Relaxed structures from a DFT study of the reaction MoO2Cl2* → MoO2Cl* + Cl* on Mo(321) precovered with 7.2 Cl per nm²

They can include metastable forms and reference structures, such as a clean host or a free molecule. Learned potentials proposed many of the starting structures, and made any amorphous part.

A slab (Cl8Mo66), relaxed in rev-vdW-DF2 with the first 30 atoms held:
74
Lattice="9.9571 0 0 -1.9914 11.1768 0 0 0 25" pbc="T T F"
Mo 0 0 6
Mo 7.966 1.863 6
Mo 5.974 3.726 6
Mo 3.983 5.588 6
Mo 1.991 7.451 6
Mo 0 9.314 6
Mo 2.987 0.532 6.841
Mo 0.996 2.395 6.841
Mo 8.961 4.258 6.841
Mo 6.97 6.121 6.841
Mo 4.978 7.983 6.841
Mo 2.987 9.846 6.841
Mo 5.974 1.065 7.683
Mo 3.983 2.927 7.683
Mo 1.991 4.79 7.683
Mo 0 6.653 7.683
Mo 7.966 8.516 7.683
Mo 5.974 10.379 7.683
Mo 8.961 1.597 8.525
Mo 6.97 3.46 8.525
Mo 4.978 5.322 8.525
Mo 2.987 7.185 8.525
Mo 0.996 9.048 8.525
Mo -0.996 10.911 8.525
Mo 3.983 0.266 9.366
Mo 1.991 2.129 9.366
Mo 0 3.992 9.366
Mo 7.966 5.854 9.366
Mo 5.974 7.717 9.366
Mo 3.983 9.58 9.366
Mo 6.979 0.811 10.227
Mo 5.001 2.657 10.215
Mo 3.014 4.535 10.2
Mo 1.011 6.395 10.215
Mo -0.979 8.252 10.198
Mo 6.981 10.133 10.23
Mo 6.02 5.042 11.04
Mo 4.027 6.907 11.037
Mo 0.018 1.321 11.062
Mo 8.015 3.152 11.105
Mo 2.022 8.777 11.079
Mo 0.035 10.617 11.088
Mo 3.024 1.867 11.831
Mo 4.985 0.011 11.942
Mo 1.046 3.679 11.877
Mo -0.957 5.582 11.892
Mo 6.992 7.484 11.857
Mo 4.985 9.324 11.858
Mo 4.016 4.212 12.74
Mo 2.05 6.026 12.72
Mo 7.966 9.759 12.714
Mo 7.933 0.404 12.831
Mo 5.997 2.381 12.803
Mo -0.011 7.914 12.797
Mo 6.964 4.981 13.432
Mo 4.988 6.713 13.447
Mo 3 8.494 13.449
Mo 0.977 1.037 13.515
Mo 8.981 3.001 13.603
Mo 0.978 10.436 13.558
Mo 2.032 3.468 14.234
Mo 0.056 5.209 14.247
Mo 3.897 1.598 14.302
Mo 7.995 7.159 14.394
Mo 5.893 8.948 14.358
Mo 3.949 10.874 14.375
Cl 8.993 1.028 15.094
Cl 6.961 3.312 15.111
Cl 1.097 8.493 15.091
Cl 2.111 0.376 15.71
Cl 7.537 8.766 16.179
Cl 5.222 1.092 16.302
Cl -0.852 5.971 16.326
Cl 4.398 9.328 16.279
